Simulation summary

According to optB88-vdW//rev-vdW-DF2, the reaction CH3N(CH2)CH3* → CH3N(CH)CH3* + H* on Cu(111) (remark: not checked against measurements) has a reaction energy (each species adsorbed separately) of 0.61 eV.
According to optB88-vdW//rev-vdW-DF2, the reaction Ru(acac)* + O* → Ru(CH3C(O)CHC(CH2)O)* + OH* on Ru(0001) (acac: acetylacetonate) (remark: this method puts whole depositions too far uphill) has a reaction energy (each species adsorbed separately) of 0.13 eV.
According to RPBE//rev-vdW-DF2, SiCl2I2* dissociation to SiCl2I* + I* over Si-terminated TiSi(210) (lattice constants b < c < a) (remark: not checked against measurements; an adsorbate has partly split) has a reaction energy (each species adsorbed separately) of -0.80 eV.
At the r2SCAN+rVV10//rev-vdW-DF2 level, the reaction MoF6* + SiH3* → MoF5* + SiH3F* on Si-terminated hexagonal MoSi2(10-11) (remark: this method puts whole depositions too far uphill; the surface itself rearranges) shows a reaction energy (each species adsorbed separately) of -0.09 eV.
According to r2SCAN+rVV10, the reaction N-SiH3* + H → N-SiH2* + H2 (hydrogen abstraction by a radical; following N-H* + SiH3(NiPr2) → N-SiH3* + HNiPr2; the grafted Si is bonded to one NH of the surface) on β-Si3N4(0001) surface with 6.0 NH2/nm² and 6.0 NH/nm² (1.50 nm² cell) (remark: not checked against measurements) has a reaction energy (from the separated reactants to the separated products) of -0.75 eV, a reaction energy (from the separated reactants to the adsorbed products, before desorption) of -0.80 eV and a desorption energy of the gaseous product of 0.05 eV.
According to r2SCAN+rVV10//rev-vdW-DF2, the reaction Ta(NH2)Br3* → Ta(HBr)(NH)Br2* on N-terminated ε-TaN(10-11) (remark: this method puts whole depositions too far uphill) has a reaction energy (each species adsorbed separately) of 1.34 eV.
At the r2SCAN+rVV10//rev-vdW-DF2 level, AlH2(CH3)* dissociation into AlH2* and CH3* on the Al/Sc-terminated Al3Sc(111) surface (remark: this method puts whole depositions too far uphill) shows a reaction energy (each species adsorbed separately) of 0.23 eV.
At the optB88-vdW//rev-vdW-DF2 level, the reaction Ti(CH3CH(CH3)O)2(NH3)* → Ti(CH3CH(CH3)O)2* + NH3* on N/Ti-terminated TiN(100) (remark: this method puts whole depositions too far uphill) shows a reaction energy (each species adsorbed separately) of -0.01 eV.
At the rev-vdW-DF2 level, the reaction Me-amd* + O* → CH3NC(CH3)NCH2* + OH* on Rh(111) (Me-amd: N,N'-dimethylacetamidinate) (remark: not checked against measurements) shows a reaction energy (each species adsorbed separately) of -0.10 eV.
According to optB88-vdW//rev-vdW-DF2, SiClCH3(a) → SiCH3(a) + Cl(a) on the Co(0001) facet (remark: not checked against measurements) has a reaction energy (each species adsorbed separately) of -0.50 eV.
At the RPBE//r2SCAN+rVV10 level, the reaction MoF6 → MoF4* + F* + F* on bare Mo(110) slab (1.12 nm² cell) (remark: not checked against measurements) shows a reaction energy (from the separated reactants to the adsorbed products, with the surface annealed) of -3.65 eV.
At the r2SCAN+rVV10//rev-vdW-DF2 level, the elementary step C2H6* + * → C2H5* + H* on tetragonal WSi2(112) with Si termination (remark: not checked against measurements) shows a reaction energy (each species adsorbed separately) of -1.07 eV.
According to RPBE//rev-vdW-DF2, IrCl3* + BH2* → IrCl2* + BH2Cl* on Ir(111) (remark: this method puts whole depositions too far uphill; a bond is so stretched that an adsorbate may be little more than its pieces) has a reaction energy (each species adsorbed separately) of -0.23 eV.
According to rev-vdW-DF2//r2SCAN+rVV10, the reaction O-H* + Si(nBu)(OH)3 → O-Si(nBu)(OH)2* + H2O (Si(nBu)(OH)3 = butyltrihydroxysilane) on methylated amorphous SiO2 with 2.8 Si-CH3/nm² and 1.4 OH/nm² (model of SiOCH) (1.45 nm² cell) (remark: not checked against measurements; one patch of a glass that a learned potential made; the slab may have a lower form) has a reaction energy (from the separated reactants to the adsorbed products) of -0.65 eV, a reaction energy (from the separated reactants to the separated products) of -0.41 eV, a reaction energy (from the separated reactants to the separated products, with the surface annealed) of -0.55 eV and a desorption energy of the gaseous product of 0.24 eV.
According to RPBE//rev-vdW-DF2, the reaction SiBr4* → SiBr3* + Br* on Si-terminated ZrSi2(021) (axes c < a < b) (remark: not checked against measurements) has a reaction energy (each species adsorbed separately) of -1.40 eV.
According to r2SCAN+rVV10, the etch step SOCl2(g) → Cl (on 1 Hf) + SOCl (on 2 Hf and 1 O) (SOCl2 breaking its S-Cl bond) on clean monoclinic HfO2(-111) surface (1.31 nm² cell) (remark: not checked against measurements) has a reaction energy (from the separated reactants to the product) of -2.93 eV.
According to optB88-vdW//rev-vdW-DF2, Al(CH3)3Cl* → Al(CH3)3* + Cl* on the Al-terminated Al3Ti(110) surface (remark: this method puts whole depositions too far uphill) has a reaction energy (each species adsorbed separately) of -0.13 eV.
According to optB88-vdW//rev-vdW-DF2, *MoO(NH2) → *Mo(NH)(OH) on β-Mo2N(001) (Mo/N termination) (remark: this method puts whole depositions too far uphill) has a reaction energy (each species adsorbed separately) of 0.61 eV.
According to r2SCAN+rVV10//rev-vdW-DF2, the reaction Ti(CH3)CpCl2* + H* → TiCpCl2* + CH4* on Al-terminated γ-TiAl(110) (remark: this method puts whole depositions too far uphill; the energy of spin polarization is rev-vdW-DF2's; the slab's lower magnetic state isn't used) has a reaction energy (each species adsorbed separately) of -0.66 eV.
At the rev-vdW-DF2//r2SCAN+rVV10 level, the reaction CoCp(CO)2 → Co(C5H5)(CO)* + CO* (CoCp(CO)2 = dicarbonyl(cyclopentadienyl)cobalt) on bare W(110) slab (1.13 nm² cell) (remark: not checked against measurements) shows a reaction energy (from the separated reactants to the adsorbed products, with the surface annealed) of -4.77 eV.
At the rev-vdW-DF2 level, H loss from cyclo[CH2CH2CH2CHCH]* to the surface, giving cyclo[CH2CH2CHCHCH]* + H*, on Al/Rh-terminated RhAl(110) (remark: not checked against measurements) shows a reaction energy (each species adsorbed separately) of 0.12 eV.
According to RPBE//rev-vdW-DF2, SiH2I2(ads) → SiH2I(ads) + I(ads) on Si-terminated IrSi(011) (axes b < a < c) (remark: not checked against measurements) has a reaction energy (each species adsorbed separately) of -1.88 eV.
At the RPBE//rev-vdW-DF2 level, the reaction of adsorbed Si2H6 with adsorbed I to form adsorbed SiH3SiH2 and adsorbed HI on the Si-terminated (10-12) facet of TaSi2 (remark: not checked against measurements; an adsorbate has partly split; the surface itself rearranges) shows a reaction energy (each species adsorbed separately) of 0.91 eV.
According to rev-vdW-DF2//r2SCAN+rVV10, the reaction SiH2(g) → SiH2* (addition to dangling bonds; the Si atom bridges the two sites) at an atom of a step's edge and a top atom bonded to it (bare C and bare Si) on otherwise hydrogen-covered (0001) face of 4H-SiC with bilayer steps (2.62 nm² cell) (remark: not checked against measurements; a structure isn't fully relaxed) has a reaction energy (from the separated reactants to the product) of -3.27 eV.